Computed values

At the r2SCAN level, C_N–C_Si in beta-Si3N4 (charge +1, C1 symmetry, local vibrational mode: the highest of 4, in a phonon gap) (remark: the structure may be metastable in r2SCAN) shows a share of the mode's kinetic energy (on a nearby N) of 0.27, a share of the mode's kinetic energy (on an N 1.54 Å from the defect's C, the higher in share of 2 such) of 0.12, a share of the mode's kinetic energy (on the defect's C nearest to C) of 0.09, a share of the mode's kinetic energy (on an N 1.84 Å from the defect's C) of 0.09, a share of the mode's kinetic energy (on a nearby Si) of 0.06 and a share of the mode's kinetic energy (on an N 1.54 Å from the defect's C, the lower in share of 2 such) of 0.05.
According to transition-state theory on rev-vdW-DF2//r²SCAN+rVV10, the reaction O-H* + MoO2Cl2 → O-MoO2Cl* + HCl at a full inhibitor layer of butanethiol (bound by BuSH + OH* → C4H9S* + H2O; 3.3 per nm²), less one molecule per cell, on amorphous HfO2 with 6.7 OH per nm² (1.19 nm² cell, gas at 10 Pa) (remark: not checked against measurements; one patch of a glass that a learned potential made; with estimated vibrations) has a Arrhenius activation energy of the reaction from the adsorbed state (400 °C) of 0.59 eV, a log10 of the rate constant of the reaction from the adsorbed state in s⁻¹ (400 °C) of 8.8, a log10 of the reverse rate constant in s⁻¹ (400 °C) of 10.3 and a log10 of the reaction probability per collision (400 °C) of -2.1.
According to HSE06 on r²SCAN geometries, a Ga atom (neighbours O at 1.79, 1.85, 1.87 and 1.89 Å; nearest metal Zn at 3.12 Å; 4.51 Å from the defect) at an O vacancy (charge +1; the missing O was bonded to 1 In, 1 Ga and 2 Zn; nearest metals Ga at 1.9 Å, In at 2.2 Å, Zn at 2.4 Å, Zn at 2.6 Å and Ga at 3.4 Å) in a-InGaZnO4 cooled at a rate of 270 × 10¹² K/s (remark: not checked against measurements; a learned potential made the glass; this method's Ga and In couplings were 30 to 70% too small in two measured radicals; the isotropic part lacks core polarization; this form is never the stable one in HSE06) has an isotropic ⁶⁹Ga hyperfine coupling of 55.6 MHz, a principal ⁶⁹Ga hyperfine value (smallest in size) of 53.0 MHz, a principal ⁶⁹Ga hyperfine value (middle in size) of 53.1 MHz and a principal ⁶⁹Ga hyperfine value (largest in size) of 60.9 MHz.
At the r²SCAN+rVV10//rev-vdW-DF2 level, the reaction Mo((CH3)3CN)2(N(CH3)2)(NH3)* → Mo((CH3)3CN)2(N(CH3)2)(NH2)* + H* on Mo/N-terminated β-Mo2N(001) (remark: the same calculation in rev-vdW-DF2 missed its lab check; the program warned about an electronic state; only an estimate, as no saddle converged) shows an activation barrier from the adsorbed reactant of 0.52 eV.
According to scalar-relativistic r²SCAN, the isolated neutral Al–Sn diatomic system (state: lowest found, energy reference: free atoms) (remark: not checked against measurements) has an interaction energy (1.2 Å apart) of 46.25 eV, an interaction energy (1.3 Å apart) of 31.20 eV, an interaction energy (1.4 Å apart) of 21.17 eV, an interaction energy (1.5 Å apart) of 14.24 eV, an interaction energy (1.6 Å apart) of 9.347 eV and an interaction energy (1.8 Å apart) of 3.340 eV.
At the r²SCAN+rVV10 level, the reaction Mo(CO)6 → Mo(CO)5* + CO at a full inhibitor layer of methanesulfonic acid (bound by MeSO3H + OH* → CH3SO3* + H2O; 3.4 per nm²) on amorphous SiO2 surface with an OH density of 4.1 nm⁻² (in-plane cell area 1.45 nm²) (remark: one patch of a glass that a learned potential made; the slab has a lower form) shows a reacting Mo-O distance at the transition state of 3.08 Å and a reacting Mo-C distance at the transition state of 3.45 Å.
At the rev-vdW-DF2 level, Ta(CH3)Cl/ε-TaN(10-11) (N-terminated surface) shows a shortest bond from adsorbate Ta to surface N of 1.99 Å, a shortest bond from adsorbate Ta to surface Ta of 2.80 Å, a shortest bond from adsorbate C to surface Ta of 2.35 Å, a shortest bond from adsorbate H to surface Ta of 2.17 Å, a Ta-C bond length within the adsorbate of 2.30 Å and a longest C-H bond length within the adsorbate of 1.13 Å.
According to rev-vdW-DF2, the reaction OBO* → BO* + O* on Ru(10-15) has a B-O distance in the transition state (breaking bond) of 2.06 Å, a magnitude of the transition state's imaginary frequency (rigid slab) of 272 cm-1, a net Bader charge on the adsorbate in the transition state of -1.06 e and a zero-point correction to the forward barrier of -0.04 eV.
At the r²SCAN+rVV10//rev-vdW-DF2 level, CH3CCH* on Al/Rh-terminated RhAl(110) (remark: the same calculation in rev-vdW-DF2 missed its lab check) shows an adsorption energy (negative if bound) of -2.59 eV and a formation energy (against CH4(g) and H2(g)) of 2.72 eV.
According to r²SCAN+rVV10, a vacant O site near the interface of the HfO2/SiO2 stack on the (001) face of Si (0.7 Å into the amorphous SiO2 from interface 1, the upper (001) face of Si against SiO2, total charge 0, reaction: Si-Si + HF → Si-F + H-Si) (remark: one path at one site in one model; an end point may not be fully relaxed; the reactants have a lower arrangement; not checked against measurements) has an energy of the initial state relative to the neutral site alone and HF in the gas of -0.42 eV.
At the ωB97M-V/SMD//B3LYP-D4 level, the fourth transition state in the aqueous cleavage of the Ge-Ge bond of GeF3-GeH3 (a cluster model of germanium) by HF2⁻ (3 further explicit waters, etchant at 1 mol/L, associative path; at this point: 2 H transfers) shows an intrinsic atomic orbital charge on the central Ge of 1.97 e and an intrinsic atomic orbital charge on the leaving Ge of -0.34 e.
At the RPBE//rev-vdW-DF2 level, SiHF(ads) → SiF(ads) + H(ads) on the Rh(211) surface (remark: not checked against measurements) shows a reaction energy (each species adsorbed separately) of -1.23 eV.
According to HSE06, Li2Pt (No. 191) (cell and coordinates from the r²SCAN meta-GGA) (remark: the lattice has imaginary phonons at 295 K in one or more functionals) has a ballistic conductance per area (across the (0001) plane) of 0.862 ×10¹⁵ S/m², a ballistic conductance per area (across the (10-10) plane) of 0.336 ×10¹⁵ S/m², a ballistic conductance per area (across the (11-20) plane) of 0.326 ×10¹⁵ S/m² and a ballistic conductance per area (across the (10-11) plane) of 0.723 ×10¹⁵ S/m².
According to rev-vdW-DF2, adsorbed Ta(CH3)3Cl on Si-terminated TaSi2(10-12) (remark: this method missed its lab check; some starts fell apart, so it may be short-lived) has a formation energy (against Ta(s), CH4(g), HCl(g) and H2(g)) of 0.85 eV.
At the r2SCAN level, interstitial H at the metastable form of the coincidence interface of Al-terminated θ-CuAl2(001) with Ta-terminated WC-type TaN(0001) (most stable interstitial configuration, interfacial area of 1.08 nm² per solute, 3:15 surface-cell matching, rotated 15°, strains of 0.1% and -3.7% applied to TaN) (remark: not checked against measurements; an idealized interface, with no sites tried inside the TaN; the clean interface may be only metastable) shows a segregation energy from an interstitial site in bulk CuAl2 (negative if bound) of -0.42 eV.
At the DD-PBE0 level, one added water molecule (whole or as two hydroxyls) in amorphous In-Ga oxide (In:Ga = 1:1) (at a site beside a void where it rests at charge 0 as two hydroxyls, with O bonded to In at 2.13 Å, In at 2.21 Å, and O bonded to In at 2.13 Å, In at 2.14 Å) (remark: a learned potential made the glass; not checked against measurements, and a related check on crystals missed; one site in one model) shows an energy as two hydroxyls less that as the whole molecule of -0.57 eV.